B2GP-PLYP-D3(BJ)//ωB97X-D3(BJ) predicts that the gas-phase dissociative electron attachment e⁻ + TeEt2 → TeEt + C2H5⁻ (remark: not checked against measurements) has a thermochemical threshold at 0 K of 2.43 eV.
rev-vdW-DF2//r2SCAN+rVV10 gives the removal of one surface atom as H2O(g) on HF-exposed a-HfO2 (initially 6.7 OH/nm²), HF uptake 1.7 nm⁻² (1.20 nm² supercell) (remark: not checked against measurements; a rebuilt layer, which a real surface needn't reach; an upper bound; one patch of a glass that a learned potential made) an energy required for removal at the least strongly held site found, any ligands being taken from the surface of 1.44 eV.
transition-state theory on r2SCAN+rVV10 gives the reaction [C4H9S]* + MoCl5 → Cl* + [C4H9S]MoCl4 at a full inhibitor layer of butanethiol (bound by BuSH + OH* → C4H9S* + H2O; 4.1 per nm²) on amorphous WO3 with 4.1 OH/nm² (model of the native oxide on W) (1.46 nm² supercell, gas pressure 10 Pa) (remark: not checked against measurements; a structure isn't fully relaxed; one patch of a glass that a learned potential made; other bonds change too; with estimated vibrations) an Arrhenius activation energy for product desorption into the gas phase at 400 °C of 0.91 eV, a log10 of the pre-exponential factor for product desorption in s⁻¹ at 400 °C of 19.1 and a log10(k_des/s⁻¹) of the gaseous product at 400 °C of 12.3.
r2SCAN gives a Ga atom (neighbours O at 1.80, 1.85 and 1.96 Å; H at 1.56 Å; nearest metal Zn at 2.81 Å; 1.56 Å from the defect) at interstitial H (charge -1; as H on metal; nearest metals Ga at 1.6 Å, In at 2.5 Å, In at 2.5 Å, Zn at 2.6 Å and Ga at 2.6 Å) in low-density a-InGaZnO4 (ρ = 5.53 g/cm³) (remark: not checked against measurements; a learned potential made the glass; usually not the lowest form at this charge; without the cell's charged background, about 0.2 eV higher per unit of positive charge; with the core hole its sign may differ) an initial-state contribution to the Ga 1s binding energy shift from the average over Ga atoms in the defect-free film of -0.23 eV and a ΔEB(Ga 1s, initial state) with respect to the same site in the defect-free cell of -0.56 eV.